DFT results

Fe$_{2}$Co$_{3}$PdNi$_{2}$ in Pmm2, no. 25 was studied in MACE-MPA-0 (machine-learned potential) (remark: without LO-TO splitting), where its highest Γ-point phonon frequency equals 235 cm^-1.

ordered Ga$_{2}$S$_{1.5}$Se$_{1.5}$ in P2/m, no. 10 was studied in LDA, where its atomic volume equals 20 Å³ per atom.

InVTe$_{3}$ in P3m1, no. 156 (ε$_{biax}$ = +2% in the (0001) plane, all other strains zero) was studied in PBE+D3(BJ), where its average nearest-neighbor distance ⟨d$_{NN}$⟩ equals 2.783 Å, its shortest center-to-vertex distance in the Te coordination polyhedron equals 2.769 Å and its longest Te–neighbour distance in the first coordination sphere equals 2.816 Å.

A sheet of Bi4SSe5 was studied in r2SCAN, where its computed minimum direct band gap equals 1.538 eV.

Within PET-OMat-S (machine-learned potential), KNaH4N2 in Pm is found to have an atomic volume of 13 Å³ per atom.

Within GFN1-xTB (tight binding), ordered AlP$_{0.25}$As$_{0.75}$ in Amm2, no. 38 is found to have an energy per atom referenced to the I$\bar{4}$2m atomic arrangement of 1.853 meV/atom.

Within LDA, a two-dimensional crystal of MoS$_{2}$ (moly disulfide) (uniaxial strain of +1% parallel to the shortest primitive vector, no Poisson relaxation) (remark: doubtful) is found to have a direction-averaged hole mass m$_{h}$ (harmonic mean) of 2.777 m_e.

Within HSE06@PBE, Pb2SnZrO6 in P4/mmm is found to have a computed minimum direct band gap of 3.567 eV.

ZrGeO$_{4}$ (zirconium orthogermanate) in I$\bar{4}$m2, no. 119 was studied in LDA, where its average electron effective mass equals 0.60 m_e.

Pb$_{3}$NSb in Pm$\bar{3}$m, no. 221 was studied in PBE (remark: without LO-TO splitting), where its highest Γ-point phonon frequency equals 71 cm^-1.

Measurements on unstrained InGaO3 (β-Ga2O3 type, C2/m) find a band gap of 3.3 eV (approximate). InGaO3 in R-3 (+3.38% shear strain between [1-100] and [11-20]) was studied in PBEsol, where its computed minimum direct band gap equals 1.524 eV.

MgZnIn$_{4}$O$_{8}$ in F$\bar{4}$3m, no. 216 was studied in MACE-MPA-0+D3(BJ) (machine-learned potential) (remark: without LO-TO splitting), where its highest Γ-point phonon frequency equals 579 cm^-1.